Task: estimate the HSE06 hybrid DFT result for Cd1 S2 Te3 Zn4 in R3m, #160 ((10-10) plane strained biaxially by -0.8%) (remark: without LO-TO splitting).
Answer: maximum zone-center phonon frequency (no LO-TO splitting) 326 cm^-1

Q: What does HSE06 hybrid DFT give for Nb3 Ru1 in Fm-3m, #225 (remark: without LO-TO splitting)?
A: The maximum zone-center phonon frequency (no LO-TO splitting) is 238 cm^-1.